DFT results

crystal & symmetry & functional & bulk modulus B [GPa] \\
\hline
Mn2Co21B6 & Fm-3m & r2SCAN meta-GGA & 201 \\
SnMgAg2Te4 & I-4 & r2SCAN+rVV10 & 43 \\
SnGaZnSb3 & Imm2 & r2SCAN+rVV10 & 51 \\
Bi8Pd3La4 & P-4m2 & r2SCAN+rVV10 & 63 \\
Rh3Sc2Li & P4/mmm & r2SCAN meta-GGA & 132 \\
Nb2Mn2Zn2O9 & P-3c1 & r2SCAN meta-GGA & 151 \\
GeSe2 & Fdd2 & r2SCAN+rVV10 & 21 \\
Pt3Cu & Cmmm & r2SCAN meta-GGA & 248 \\
Zr3Ge2 & P4/mbm & GGA-PBEsol & 135 \\
Ca3Ni4VS8O32 & C2/m & r2SCAN+U & 74 \\
RuGaO4 & P2/c & r2SCAN meta-GGA & 223 \\
KNa2GdBr6 & R3 & r2SCAN meta-GGA & 17 \\